Simulation summary

Within rev-vdW-DF2, Sc2PSb [C2/m] is found to have a density of states N(E) averaged over approximately E<sub>F</sub> ± 0.4 eV of 0.294 states/eV per atom.
TaMoCo4Pt2 [Amm2] was studied in PBEsol, where its density of states N(E) averaged over approximately E<sub>F</sub> ± 0.4 eV equals 0.863 states/eV per atom, its spin polarization P close to the Fermi level equals -7.72 % and its highest spin magnetic moment among all atomic sites equals 0.389 μ_B.
Ca3Pd2Ga3Ge [P31m] was studied in WC, where its density of states N(E) averaged over approximately E<sub>F</sub> ± 0.4 eV equals 0.402 states/eV per atom.
A neutral Mg vacancy in Ca5Mg [P-62m] (36-atom cell) was studied in HSEsol, where its density of states N(E) averaged over approximately E<sub>F</sub> ± 0.4 eV equals 0.862 states/eV per atom.
A neutral Rh vacancy (11-fold site) in ScRh6As4 [P-6m2] (33-atom cell) was studied in r²SCAN, where its density of states N(E) averaged over approximately E<sub>F</sub> ± 0.4 eV equals 0.494 states/eV per atom.
CoNi<sub>2</sub>Zn [I4/mmm, no. 139] was studied in N12, where its density of states N(E) averaged over approximately E<sub>F</sub> ± 0.4 eV equals 1.163 states/eV per atom, its spin polarization P close to the Fermi level equals -52.90 % and its highest spin magnetic moment among all atomic sites equals 1.324 μ_B.
Within r²SCAN, Sr replacing Ba (site 2 of 2) in Ba<sub>3</sub>ScZr<sub>2</sub>O<sub>9</sub> [P-3m1, no. 164] (1-in-6 replacement) is found to have a density of states N(E) averaged over approximately E<sub>F</sub> ± 0.4 eV of 0.621 states/eV per atom.
Sr replacing Mo in A15 Mo<sub>3</sub>Si [Pm-3n, no. 223] (1-in-24 replacement) was studied in WC, where its density of states N(E) averaged over approximately E<sub>F</sub> ± 0.4 eV equals 0.514 states/eV per atom.
Within v2-sregTM, Ba<sub>2</sub>ZrTaO<sub>6</sub> [Fm-3m, no. 225] is found to have a density of states N(E) averaged over approximately E<sub>F</sub> ± 0.4 eV of 0.202 states/eV per atom.
Hf replacing Co in Heusler TiCo<sub>2</sub>Al (1-in-16 replacement) was studied in PBEsol, where its density of states N(E) averaged over approximately E<sub>F</sub> ± 0.4 eV equals 0.664 states/eV per atom, its spin polarization P close to the Fermi level equals 20.40 %, its total spin moment per cell equals 8.794 μ_B and its highest spin magnetic moment among all atomic sites equals 0.783 μ_B.
A neutral Se vacancy defect in a sheet of Hf<sub>2</sub>TaSe<sub>6</sub> (periodic cell with 36 atoms) was studied in r²SCAN+SOC (remark: doubtful: the average over energy may be far from the value at the Fermi level itself, and can even change the other way), where its density of states N(E) averaged over approximately E<sub>F</sub> ± 0.4 eV equals 0.436 states/eV per atom.
Br replacing Te in Y<sub>10</sub>In<sub>3</sub>Te<sub>3</sub> [P-62m, no. 189] (1-in-6 replacement) was studied in HSE06, where its density of states N(E) averaged over approximately E<sub>F</sub> ± 0.4 eV equals 0.575 states/eV per atom.